Simulation summary

GaB$_3$P$_4$ in Amm2; r2SCAN-L; energy of mixing from GaP and BP in the P42/mnm structure: 187.5 meV/atom